Simulation summary

* the reaction Rh(PF3)3* → Rh(PF3)2* + PF3* on Rh(111): RPBE//rev-vdW-DF2 (remark: a bond is so stretched that an adsorbate may be little more than its pieces; the path may not begin at the reactant's pose; no saddle, as the path falls straight to the products; the top lies below the separated reactants or products) energy of the proposed path's top above the adsorbed reactant -0.20 eV